compound & symmetry & functional & result \\
\hline
MgZr2As3Cl & P4/mmm & MACE-MPA-0 (machine-learned potential) & elastic constant C44 17.26 GPa; Poisson's ratio (Hill average) 0.277; longitudinal speed of sound in a polycrystal 4.760 km/s; transverse speed of sound in a polycrystal 2.642 km/s; elastic Debye temperature 311.1 K \\
hexagonal Eu$_{6}$AgIn & P$\bar{6}$m2, No. 187 & PET-OMat-S (machine-learned potential) & elastic constant C44 4.73 GPa \\